MN12-SX run on BiBa2KO5 (space group Immm) finished: calculated E_gap = 3.03 eV
N12 run on AuAlI4 (space group I-4) finished: calculated E_gap = 2.47 eV